Task: estimate the HSE06@PBE result for AlB2N3 [I-4m2, #119] (+0.5% biaxial strain parallel to (100)).
Answer: theoretical E_gap 4.5 eV

Task: estimate the LDA (VWN) result for InAl2P3 [I-4m2, #119].
Answer: theoretical E_gap 1.5 eV